[PBEsol] WMo3Se2Te6 [Pm]: density of states within about 0.4 eV of the Fermi level = 0.346 states/eV per atom
[r2SCAN+rVV10] FeCo3 [P4/mmm], point defect Pt_{Co} (next to 12 Co), 1/24 substitution: density of states within about 0.4 eV of the Fermi level = 0.747 states/eV per atom, spin polarisation near the Fermi level = -66.45 %, net spin moment of the cell = 65 μB, largest spin moment on one atom = 2.918 μB
[vdW-DF2] HfAuGa(11-20) [P-6m2], film 4.5 angstroms in thickness: density of states within about 0.4 eV of the Fermi level = 1.091 states/eV per atom
[RPBE] hexagonal close-packed Zn(10-10), film 13.7 angstroms in thickness: density of states within about 0.4 eV of the Fermi level = 0.282 states/eV per atom